Calculated properties

| crystal | space group | case | method | average coefficient of linear thermal expansion between 300 K and 400 K from MD simulations using a universal machine-learning potential [10⁻⁶/K] | largest minus smallest linear CTE along the crystallographic axes (300 to 400 K, molecular dynamics with a foundation potential) [10⁻⁶/K] |
|---|---|---|---|---|---|
| Li2SeCl6 | P1, no. 1 | temperature: 400 | PET-MAD | 63.9 | 24.5 |